Computed values

compound; symmetry; system; method; remark; surface energy σ [J/m²]
(111) cubic Sr3Fe4O9 surface; Im-3, #204; -; r²SCAN+U; -; 1.0
(10-17) hexagonal MgScV2MoN5 surface; P6_3mc, #186; -; PBEsol; -; 1.9
(001) tetragonal NaCuTe surface; P4/nmm, #129; -; r²SCAN+rVV10; -; 0.3
(001) orthorhombic KSrRhNbO6 surface; Fddd, #70; -; PBEsol; -; 1.0
(01-12) rhombohedral CoAuS2 surface; R-3m, #166; without spin polarization; r2SCAN; -; 0.6
(311) cubic TiH surface; Fm-3m, #225; -; r2SCAN; -; 1.9
(221) cubic Pb3InSe3Br surface; Pm-3m, #221; -; r²SCAN+rVV10; -; 0.3
(20-21) NiAs-type MgTe surface; P6_3/mmc, #194; -; r²SCAN+rVV10; perhaps lowered by a distortion; 0.1
NaBa4YIr2O12; R-3m; (0001) surface; r2SCAN; -; 0.8
(20-1) monoclinic As2Se3 surface; C2/m, #12; -; r²SCAN+D4; -; 0.2
(0001) trigonal LiScTe2 surface; P-3m1, #164; -; r²SCAN+rVV10; -; 0.5
(001) triclinic Y2Zr2O7 surface; P-1, #2; -; r2SCAN; -; 0.9
Re3HSe4; Cmcm; (100) surface; r²SCAN+rVV10; may be polar; 0.5
(001) tetragonal SbPO4 surface; P4/nmm, #129; -; r²SCAN+rVV10; -; 0.1
(100) tetragonal RbLi(NO3)2 surface; I-42d, #122; -; r2SCAN; perhaps lowered by a distortion; 0.2
(1-10) triclinic CsK4BaMg8Ga8(NO)F48·2H2O surface; P1, #1; -; r2SCAN; perhaps lowered by a distortion; 0.6
(100) cubic Er4MgMn surface; F-43m, #216; -; r2SCAN; -; 1.1
(10-2) monoclinic FeNiSbAs surface; P2_1/m, #11; -; r2SCAN; -; 0.7
(100) tetragonal BaCl2 surface; P4_2/mnm, #136; -; r²SCAN+rVV10; -; 0.1
wurtzite-derived Mg2SbN3; Cmc21; (010) surface; r²SCAN+rVV10; -; 1.7
(411) cubic Hf3P4 surface; I-43d, #220; -; r2SCAN; -; 1.1
Ba5PbNb2S10; Fmm2; (001) surface; r2SCAN; -; 0.4
NbN; P-62m; (10-11) surface; PBEsol; -; 2.5
(11-20) rhombohedral CuCrS2 surface; R3m, #160; -; r2SCAN; -; 0.8